## ZnSe in F4̄3m, substitutional As on the Se site at the Zn-core 30° Shockley partial, Burgers vector 1/6⟨112⟩, line along ⟨110⟩, glide plane (111), core structure: glide set, unreconstructed, one defect per 16.0 Å of line
DFT-r2SCAN results
dNN(As) at the dislocation core, q = -1: 2.31 Å
net atomic charge of As at the dislocation core from Löwdin population analysis, charge state -1: -1.45 e
distance from the dislocation core center to the most stable site, q = -1: 2.2 Å
excess Voronoi cell volume in the defect-free core at its preferred segregation site (charge state -1): 3.5 %